Simulation summary

We ran r2SCAN on Mg3ZnGa3Ge2 (space group P-62m) and found that its Im ε_inter at ħω = 3 eV is 22 and its Im ε_inter at ħω = 5 eV is 4.4. When SrIrZn3 (space group P4/nmm) is calculated with r2SCAN, the Im ε_inter at ħω = 3 eV is 7.8 and the Im ε_inter at ħω = 5 eV is 6.4.